DFT results

beta-gallia, P interstitial, q = +5 by r²SCAN -> shortest P–O interatomic distance 1.52 angstrom, 2nd to 3rd shortest P–O interatomic distance 1.55 angstrom, separation between phosphorus and its 4th closest neighboring oxygen atom 1.56 angstrom